Q: What does r2SCAN+rVV10 give for BeThN2 (I-42d)?
A: The lowest optical vibration is 117 cm⁻¹, the highest vibration at Γ, with the longitudinal shift is 717 cm⁻¹ and the total width of the hyperbolic ranges is 214 cm⁻¹.